Simulation summary

## Zr3S (111) surface [#86]
r²SCAN results
vacuum work function: 3.43 eV

## CaCuBi (10-13) surface [#194]
r²SCAN results
vacuum work function: 3.06 eV

## MnNi2 (201) surface [#65]
r²SCAN results
vacuum work function: 4.05 eV

## CaAu2Cd5 (110) surface [#71]
r²SCAN results
vacuum work function: 3.36 eV

## L21 Co2CrAl (110) surface
r²SCAN results
vacuum work function: 4.70 eV

## V5Si3N (0001) surface [#193]
r²SCAN results
vacuum work function: 3.73 eV

## HoCoAl2 (130) surface [#63], no spin
r²SCAN results
vacuum work function: 3.67 eV

## PdPt3 (111) surface [#139]
r²SCAN results
vacuum work function: 5.29 eV

## Fe5Pt3 (110) surface [#65]
r²SCAN results
vacuum work function: 4.54 eV

## Fe5Ni2 (110) surface [#139]
r²SCAN results
vacuum work function: 4.84 eV

## hexagonal Co2Ge [P63/mmc], (0001) surface
r²SCAN results
vacuum work function: 4.35 eV

## Sc3ZnGa2 (10-10) surface [#164]
r²SCAN results
vacuum work function: 3.60 eV

## Ti2Ge3 (101) surface [#64]
r²SCAN results
vacuum work function: 4.45 eV

## CaCu2P2 (114) surface [#139]
r²SCAN results
vacuum work function: 3.70 eV

## Zr2FeCo3 (10-17) surface [#166]
r²SCAN results
vacuum work function: 3.70 eV

## Ti5Co (100) surface [#63], no spin
r²SCAN results
vacuum work function: 3.14 eV

## Sr2Al3Si (110) surface [#25]
r²SCAN results
vacuum work function: 3.39 eV

## Ti2Cu3 (107) surface [#139]
r²SCAN results
vacuum work function: 4.03 eV

## L10 MnGa [P4/mmm], (101) surface
r²SCAN results
vacuum work function: 4.54 eV

## bcc iron (411) surface
r²SCAN results
vacuum work function: 3.82 eV
experimental value: Fe (β, bcc, Im-3m): work function = 4.48 eV (below about 910 C transition, thermionic)

## Zr2NiP (012) surface [#11], no spin
r²SCAN results
vacuum work function: 3.69 eV

## AgO [P21/c], (111) surface
r²SCAN results
vacuum work function: 5.89 eV

## Heusler MgNi2In (221) surface, no spin
GGA-PBEsol results
vacuum work function: 4.05 eV

## TiRe2 (103) surface [#139]
r²SCAN results
vacuum work function: 4.75 eV